Calculated properties

MACE-MPA-0 (machine-learned potential) predicts that LiAuH2 (R-3m) has a volume of 11.2 Å³ per atom.
modified Tersoff (force field) predicts that Si (Ia-3) (at a pressure of 4 GPa) (remark: without LO-TO splitting) has a top optical phonon of 553 cm⁻¹. Measurements on Si (diamond, Fd-3m) at ambient pressure find a highest zone-centre phonon of 520.2 cm⁻¹ (single crystal, 298 K, Raman scattering).
r²SCAN gives Sn2Si2CGe3 (Amm2) (at a pressure of 2 GPa) a volume of 21.0 Å³ per atom.
PBEsol gives CuIr3 (Cmmm) (-2.4% axial strain in the [100] direction) a density of states within about 0.2 eV of the Fermi level of 1.433 states/eV per atom, a mean Fermi velocity of 3.445 10⁵ m/s, an energy relative to the unstrained cell of 9.274 meV/atom and a uniaxial stress, positive in tension of -9.825 GPa.
MACE-MPA-0 (machine-learned potential) gives PdNi2Sn4 (R-3m) (at a pressure of 12 GPa) (remark: without LO-TO splitting) a top optical phonon of 243 cm⁻¹.
optPBE-vdW predicts that AgZn2AlTe4 (I-42m) has an elastic constant C13 of 34.34 GPa, an elastic constant C33 of 56.64 GPa, an elastic constant C44 of 24.75 GPa, a Poisson's ratio (Hill average) of 0.310, a longitudinal speed of sound in a polycrystal of 3.558 km/s and a transverse speed of sound in a polycrystal of 1.868 km/s.
TM gives HfMoV4 (F-43m) a density of states within about 0.2 eV of the Fermi level of 1.637 states/eV per atom.
r2SCAN+D4 gives AgGaBr4 (C2) a highest zone-centre vibration of the computed cell of 278.3 cm⁻¹.